| crystal | symmetry | case | functional | result |
|---|---|---|---|---|
| Ag4RhSc5 | No. 123 | Ta dopant on a Sc site (next to 8 Ag), on 1 of 20 sublattice sites | r²SCAN | substitution energy 2.23 eV |
| AuCaZn2 | No. 63 | (010)-oriented surface, 9.9-Å-thick slab | GGA-PBEsol | surface energy 0.79 J/m2 |